Simulation summary

According to HSE06 (partly with r2SCAN force constants) + T-matrix and Boltzmann transport, Ir on Si's site in diamond cubic Si in Fd-3m (charge +1, no free-carrier scattering, 1e20 defects/cm³) (remark: the same calculation in r2SCAN missed its lab check on dopants that give free carriers; from a small supercell, whose images affect the defect strongly) has a lattice contribution to thermal conductivity at 300 K including boundary scattering with L$_b$ = 20 nm of 13.4 W m⁻¹ K⁻¹, a lattice contribution to thermal conductivity at 300 K including boundary scattering with L$_b$ = 100 nm of 25.1 W m⁻¹ K⁻¹ and a lattice contribution to thermal conductivity at 300 K including boundary scattering with L$_b$ = 1000 nm of 35.6 W m⁻¹ K⁻¹.